compound & symmetry & method & conduction-band effective mass parallel to the ab plane [m0] & electron effective mass along c [m0] \\
\hline
Na$_3$Y$_3$IrO$_8$ & R$\bar{3}$m & r2SCAN & 17 & 5.2 \\